DFT results

## Pb5S2Br6 (space group C2/m)
r2SCAN+rVV10 results
average electron effective mass: 0.51 mₑ

## orthorhombic CoPO4 (cobalt(III) phosphate) (space group #33)
r2SCAN+U results
average electron effective mass: 12.00 mₑ

## orthorhombic Bi2NiO8Ru (space group #65)
r2SCAN+U results
average electron effective mass: 1.50 mₑ

## monoclinic Al4MgO7 (space group #15)
r²SCAN results
average electron effective mass: 0.42 mₑ

## monoclinic Br4SnV (space group #10)
r2SCAN+U+rVV10 results
average electron effective mass: 1.10 mₑ

## rhombohedral Co2Ge3Se3 (space group #148)
r²SCAN results
average electron effective mass: 1.70 mₑ

## monoclinic BaGeO5Ru (space group #15)
r²SCAN results
average electron effective mass: 1.00 mₑ

## tetragonal CdMoTeO6 (cadmium telluromolybdate) (space group #113)
r2SCAN+rVV10 results
average electron effective mass: 1.60 mₑ

## hexagonal Ni3O8Zn2 (space group #186)
r2SCAN+U results
average electron effective mass: 1.20 mₑ

## trigonal Cs2S6Sb2Sn (space group #147)
r2SCAN+rVV10 results
average electron effective mass: 0.55 mₑ

## K2ReI6 (space group P21/c)
r2SCAN+rVV10 results
average electron effective mass: 1.60 mₑ

## orthorhombic CoNaO4Pa (space group #74)
r2SCAN+U results
average electron effective mass: 11.00 mₑ